Calculated properties

TiPt$_3$S$_6$Se$_2$ [P3m1, trigonal], +1.2% isotropic strain within the (0001) plane | PBE+D3(BJ) | V/N: 19 Å³/atom
CdHgZnTe$_3$ [Cm, monoclinic] | r²SCAN | ⟨d⟩ from the Te site to its 4 NNs: 2.779 Å